PBE gives Fe2BaO4 (No. 162) a magnetic moment per atom of 0.00 μ_B/atom.
HSE06 predicts that TlF (No. 176) has a calculated VBM–CBM gap of 3.81 eV.
r2SCAN+rVV10 gives Mg2CdP2 (P3m1) a calculated VBM–CBM gap of 1.20 eV.
PBE predicts that Rh3Ti (No. 194) has a G of 101 GPa and a tensile modulus of 265 GPa.
PBE gives Ce2B7C (No. 26) a G of 179.1 GPa and a tensile modulus of 411 GPa.
the RPA on the volume (on PBEsol's orbitals) predicts that BaIBr (No. 62) has an equilibrium volume V0 within the random phase approximation (RPA) of 36.63 A^3/atom.
r2SCAN gives Li2CuF6 (P42/mnm) a D_calc of 3.47 g/cm^3 and an atomization energy per atom of 3.52 eV/atom.
HSE06 gives BeCu2SiSe4 (No. 31) a calculated direct band gap of 1.92 eV.
r2SCAN+U predicts that WNaF6 (No. 12) has a formation energy per atom of -2.90 eV/atom. In experiments on WNaF6 (phase not stated), the formation enthalpy is -2211 kJ/mol, or -2.864 eV/atom (single crystal).
r2SCAN+D4 gives P2O2Cl2F2 (No. 11) a mean atomic volume of 19.5 A^3/atom.
HSE06 predicts that BaB2O3F2 (No. 150) has a calculated direct band gap of 8.80 eV, a D_calc of 4.66 g/cm^3 and an E_hull (compound itself excluded from the hull) of 52 meV atom⁻¹.
r2SCAN+rVV10 predicts that NiVSb2 (No. 164) has a formation energy per atom of -0.20 eV/atom.
r2SCAN predicts that NbO(AsO4) (P4/n) has a D_calc of 4.67 g/cm^3, an E_hull (compound itself excluded from the hull) of -49 meV atom⁻¹ and an atomization energy per atom of 5.47 eV/atom.
r2SCAN+rVV10 gives ZnSr2O2I2 (No. 139) a magnetic moment per atom of 0.00 μ_B/atom.
r2SCAN predicts that half-Heusler PdMgSb (No. 216) has a D_calc of 6.72 g/cm^3, an atomization energy per atom of 3.45 eV/atom and a density of states at the Fermi energy of 0.40 per eV per atom.
HSE06 predicts that AgBr (No. 131) has a magnetic moment per atom of 0.00 μ_B/atom.